DFT results

Calculations on monoclinic Ba3Pd2As4 [C2/m, No. 12] with r²SCAN+rVV10 yield an average volume of barium atoms by Bader partitioning of 26.5 Å³, an average volume of palladium atoms by Bader partitioning of 24.3 Å³ and an average volume of arsenic atoms by Bader partitioning of 26.7 Å³.

Calculations on tetragonal LaZn3Ga [I4mm, No. 107] with r2SCAN meta-GGA yield an average volume of lanthanum atoms by Bader partitioning of 23.0 Å³, an average volume of zinc atoms by Bader partitioning of 17.9 Å³ and an average volume of gallium atoms by Bader partitioning of 20.5 Å³.

Calculations on GaAl2Te3 [C2/m] with r²SCAN+rVV10 yield an average volume of gallium atoms by Bader partitioning of 22.8 Å³, an average volume of aluminum atoms by Bader partitioning of 10.4 Å³ and an average volume of tellurium atoms by Bader partitioning of 46.7 Å³.

Calculations on monoclinic CsTl2SF [P21/m, No. 11] with r²SCAN+rVV10 yield an average volume of cesium atoms by Bader partitioning of 36.5 Å³, an average volume of thallium atoms by Bader partitioning of 33.6 Å³, an average volume of sulfur atoms by Bader partitioning of 29.8 Å³ and an average volume of fluorine atoms by Bader partitioning of 17.2 Å³.

With r²SCAN+rVV10, we obtain for monoclinic C8H10BaN2O7 [C2/c, No. 15] an average volume of barium atoms by Bader partitioning of 24.2 Å³, an average volume of carbon atoms by Bader partitioning of 6.3 Å³, an average volume of oxygen atoms by Bader partitioning of 17.1 Å³, an average volume of nitrogen atoms by Bader partitioning of 10.4 Å³ and an average volume of hydrogen atoms by Bader partitioning of 4.8 Å³.

Calculations on orthorhombic WMoFeB2 [Imm2, No. 44] with r2SCAN meta-GGA yield an average volume of tungsten atoms by Bader partitioning of 13.1 Å³, an average volume of molybdenum atoms by Bader partitioning of 12.4 Å³, an average volume of iron atoms by Bader partitioning of 9.8 Å³ and an average volume of boron atoms by Bader partitioning of 8.2 Å³.

Calculations on tetragonal ordered Mg0.75Cd0.125Zn0.125O [P4/mmm, No. 123] with r2SCAN meta-GGA yield an average volume of magnesium atoms by Bader partitioning of 4.6 Å³, an average volume of cadmium atoms by Bader partitioning of 12.0 Å³, an average volume of zinc atoms by Bader partitioning of 8.8 Å³ and an average volume of oxygen atoms by Bader partitioning of 13.9 Å³.

With r2SCAN meta-GGA, we obtain for hexagonal ZrRu3B2 [P6/mmm, No. 191] an average volume of zirconium atoms by Bader partitioning of 14.0 Å³, an average volume of ruthenium atoms by Bader partitioning of 15.5 Å³ and an average volume of boron atoms by Bader partitioning of 7.5 Å³.